According to HSE06-D3(BJ)//r2SCAN+rVV10, the reaction InCH3(g) → InCH3* (adsorption of a growth species) on H-passivated GaN(0001) (H on three top atoms in four, 1.05 nm² cell) (remark: not checked against measurements) has an adsorption energy (negative if bound) of -2.42 eV.